Fe7Co (space group Pmmm) by r2SCAN => net magnetic moment μ 2.5 μB per atom